Mg4ZrSnSi2N8 in P1 by revTPSS => electron effective mass 0.32 mₑ
Sn2Cr in Fddd, orthorhombic by r2SCAN meta-GGA (remark: not the ground state) => magnetic moment per atom 1.04 μ_B/atom
V3HfO8 in Cmmm, orthorhombic by DFT (PBE) => magnetic moment per atom 0.25 μ_B/atom
ThCr2Si2-type Pd2BaAs2 in I4/mmm, tetragonal, +2.4% (001) biaxial strain by DFT (PBEsol) => density of states within about 0.2 eV of the Fermi energy 0.435 states/eV per atom, total energy per atom referenced to zero strain 9.167 meV per atom, mean biaxial stress (tension positive) 2.915 GPa